Simulation summary

## perovskite yttrium scandate, Nb$_{Y}$ defect, 25% Nb
optB88-vdW results
net spin magnetic moment per cell: 1.998 μ_B
max. atomic spin moment m$_s$: 1.475 μ_B

## NiTaO4 (I41md), neutral O vacancy (next to 2 Ni and 1 Ta), 36-atom cell
DFT (PBEsol) results
remark: doubtful: the moment doesn't fit the electron count, so bands are partly filled on this k-mesh
net spin magnetic moment per cell: 7.278 μ_B
max. atomic spin moment m$_s$: 1.148 μ_B

## Ba$_6$S$_5$Te (#12), Bi$_{Te}$ defect, 1 in 4
HSE06+SOC results
remark: doubtful: differences from other cells or methods may come from unequal k-meshes, smearings or other settings
max. atomic spin moment m$_s$: 0.143 μ_B

## AlRuNbMg (#216), Ru$_{Al}$ (q = 0) defect, 32-atom cell, from the pure elements
SCAN results
remark: doubtful: it includes the strain energy of another functional's geometry
ΔE$_f$: 3.83 eV